Computed values

Compound & Symmetry & Case & Theory & Remark & Result \\
\hline
RuCo$_{2}$Ni$_{2}$Al$_{5}$ & No. 8 & rhodium substituting for cobalt (Rh$_{Co}$) (14-fold site), 1 out of 6 & GGA-PBEsol & - & substitution energy -0.92 eV \\
L21 HfCo$_{2}$Ga & - & neutral cobalt-on-gallium antisite defect (Co$_{Ga}$), 32-atom simulation cell & r²SCAN & - & mean outward shift of the defect site's first shell of neighbours -0.067 Å; largest shift of a host atom 0.067 Å \\
Pt$_{2}$PdNi$_{6}$ & No. 136 & - & GGA-PBEsol & - & volume 12.0 Å³ per atom \\
Mg2C3 & C2/m & (010) surface, 14.0 Å film & r2SCAN+rVV10 & - & electron affinity 2.26 eV \\
Co$_{2}$Ni$_{2}$Cu & No. 164 & - & GGA-PBEsol & - & elastic constant C13 122.6 GPa; elastic constant C33 408.2 GPa; elastic constant C44 82.05 GPa; largest spin moment on one atom 1.649 μB; Poisson's ratio (Hill average) 0.301; longitudinal speed of sound in a polycrystal 6.144 km/s \\
WInO4 & Cmmm & (010) surface, 7.0 Å film & GGA-PBEsol & - & work function 4.68 eV \\
Mn$_{2}$CoO$_{6}$ & No. 162 & - & HSE03 & doubtful & net moment 0.56 μB per atom \\
hexagonal Ga$_{2}$S$_{3}$ & - & antimony substituting for sulfur (Sb$_{S}$) (site 1 of 3), 1 out of 18 & GGA-PBEsol & doubtful & substitution energy 2.08 eV \\
Sr$_{2}$SbBr & No. 141 & (101) surface plane, 17.5-Å-thick slab & HSE12 & - & ionization potential 3.38 eV \\
InGa$_{7}$Sb$_{8}$ & No. 25 & germanium substituting for gallium (Ge$_{Ga}$) (site 1 of 5), 1 out of 14 & BEEF-vdW & - & theoretical gap between filled and empty levels 0.000 eV \\
Sc6AlN7 & R-3 & neutral N vacancy (next to 1 Al and 5 Sc), 28-atom cell & HSE & - & theoretical widest gap near the Fermi level 0.678 eV; theoretical gap between filled and empty levels 0.000 eV \\
ScGa$_{2}$AlN$_{4}$ & No. 6 & hafnium substituting for scandium (Hf$_{Sc}$), 1 out of 4 & GGA-PBEsol & - & lattice constant a 5.209 Å; lattice constant b 3.253 Å; lattice constant c 5.641 Å; mean distance from the doped site to its 4 nearest neighbours 2.045 Å; change in volume per atom 1.058 % \\
MnFe$_{3}$Si$_{8}$ & No. 123 & arsenic substituting for silicon (As$_{Si}$) (site 1 of 4), 12.5% As doping & HSE & - & density of states within about 0.4 eV of the Fermi level 0.141 states/eV per atom; spin polarisation near the Fermi level 11.76 %; net spin moment of the cell 0.741 μB; largest spin moment on one atom 0.934 μB \\
NaScAg2Cl6 & R3 & - & HSE & - & theoretical widest gap near the Fermi level 4.530 eV; theoretical gap between filled and empty levels 4.530 eV \\
NaFeGe$_{2}$O$_{6}$ pyroxene & - & - & HSE & not the ground state & energy of formation -1.79 eV per atom \\
Na$_{2}$HgF$_{4}$ & No. 12 & (001) surface plane, 10.2-Å-thick slab & HSE & - & electron affinity 3.43 eV \\
CdHgZn2Te3Se & Pm & - & HSE & - & theoretical band gap 1.29 eV \\
Ga$_{4}$SeS$_{3}$ & No. 8 & - & LDA & - & volume 21.4 Å³ per atom \\
Cs$_{2}$CuMnCl$_{6}$ & No. 139 & (100) surface plane, 7.2-Å-thick slab & r²SCAN & - & electron affinity 5.48 eV \\
V$_{8}$Pt & - & slab model of the (101) surface, roughly 11 Å in thickness, a {310} face of the cubic parent, outermost vanadium substituted with tantalum & r²SCAN & - & density of states within about 0.2 eV of the Fermi level 0.930 states/eV per atom \\
MgSnN2 & Pna21 & - & r²SCAN & - & volume 13.9 Å³ per atom \\
MgCuP & No. 189 & - & HSE & doubtful: it includes the strain energy of another functional's geometry & energy of formation -0.52 eV per atom \\
Ni$_{6}$AuAg$_{3}$InSn & No. 156 & - & N12 & - & theoretical band gap 0.00 eV \\
CoTeBr & No. 59 & neutral bromine-on-tellurium antisite defect (Br$_{Te}$), 24-atom simulation cell & BEEF-vdW & - & density of states within about 0.4 eV of the Fermi level 0.726 states/eV per atom; spin polarisation near the Fermi level -12.47 %; net spin moment of the cell 1.409 μB; largest spin moment on one atom 0.530 μB \\
ScIn$_{2}$N$_{3}$ & No. 156 & (11$\bar{2}$0) surface plane, 5.2-Å-thick slab & AM05 & - & ionization potential 4.25 eV \\
MnRh$_{6}$Al$_{5}$ & No. 65 & - & r²SCAN & - & energy of formation -1.08 eV per atom \\
Ag$_{4}$Al$_{3}$ & No. 166 & - & GGA-PBEsol & - & volume 16.4 Å³ per atom \\
SnGeSi$_{14}$ & No. 8 & neutral copper interstitial defect (Cu$_{i}$), pure-element reservoirs, 48-atom supercell & LDA & doubtful: it includes the strain energy of another functional's geometry & defect formation energy 1.13 eV \\
Sr$_{2}$FeO$_{3}$Br & No. 129 & two-dimensional (2D) nanosheet, 1 monolayer & PBEsol+DMFT & - & largest lasting moment of a d shell in the paramagnet 4.652 μB; largest instantaneous moment of a d shell 4.684 μB \\
CrNiN2 & I-42d & (110) surface, 7.6 Å film & LDA & - & net moment 0.05 μB per atom \\
ZrTi$_{2}$In$_{5}$ & No. 139 & - & HSE & - & theoretical band gap 0.00 eV \\
Nb3Si2 & P4/mbm & Li substituting for Si, 12.5% Li & LDA & - & density of states within about 0.4 eV of the Fermi level 0.498 states/eV per atom \\